Calculated properties

compound; system; method; remark; result
stepped silicon (001)-(2×1) surface, rebonded SB edge structure, all other surface sites capped by H; "reaction SiH2(g) → SiH2* (addition to dangling bonds; the Si atom bridges the two sites) at two neighbouring rebonded atoms at a step's foot (bare Si and bare Si), 4.73 nm² supercell"; ωB97M-V//r2SCAN+rVV10; "not checked against measurements; a structure isn't fully relaxed"; product energy referenced to the separated reactants -4.00 eV
step in which adsorbed CHCHCHCHC and adsorbed O react to give adsorbed CHCCHCHC and adsorbed OH on Ru(10-11); -; r2SCAN+rVV10//rev-vdW-DF2; not checked against measurements; reaction energy relative to isolated adsorbed species, without coadsorbate interactions 0.51 eV
reaction Mo(N(CH3)2)4* + O* → Mo(CH3NCH2)(N(CH3)2)3* + OH* on Mo(111); -; rev-vdW-DF2; this method puts whole depositions too far uphill; reaction energy relative to isolated adsorbed species, without coadsorbate interactions -0.44 eV
reaction CHNH2* → CHNH* + H* on Si-terminated ZrSi2(021) (axes c < a < b); -; rev-vdW-DF2; not checked against measurements; reaction energy relative to isolated adsorbed species, without coadsorbate interactions -0.26 eV